First-principles data

Calculations on ZrTiNi2Cu2In2 (space group P-4m2) (on the lattice of ZrTiPd2Cu2In2) with r²SCAN yield a density of states within about 0.2 eV of the Fermi level of 0.512 states/eV per atom.